First-principles data

[vdW-DF-cx] La2FeAlO6 (P4/mmm, #123) (remark: doubtful): largest spin moment on one atom = 2.232 μB
[DFT-r2SCAN] Mn2PI (P3m1, #156) (remark: not the ground state): density of states within about 0.2 eV of the Fermi level = 0.608 states/eV per atom, mean Fermi velocity = 1.831 10⁵ m/s, spin polarisation near the Fermi level = -73.25 %, largest spin moment on one atom = 4.338 μB
[rVV10] AlB2N3 (Amm2, #38): volume = 10.6 Å³/atom
[PBE+D3] Se (Pm-3m, #221): density of states within about 0.2 eV of the Fermi level = 0.492 states/eV per atom, mean Fermi velocity = 16.14 10⁵ m/s
[PET-OMAD-S+D3(BJ) (machine-learned potential)] GaBNAs (P-6m2, #187), uniaxial strain ε = -1% along [11-20]: energy relative to the unstrained cell = 1.413 meV/atom, uniaxial stress, positive in tension = -3.100 GPa
[CHGNet 0.3.0+D3(BJ) (machine-learned potential)] SiBr3 (C2/m, #12): lowest optical phonon at the zone centre (negative if imaginary) = 12.69 cm⁻¹
[DFT-PBE] cryolite-type Na3YF6: volume = 15.0 Å³/atom
[DFT-PBE] ordered CsCl0.5Br0.5 (P4/mmm, #123), at the lattice parameters of Tl2ClBr: mean distance to the nearest neighbour = 3.420 Å, mean distance from the Cs site to its 14 nearest neighbours = 3.671 Å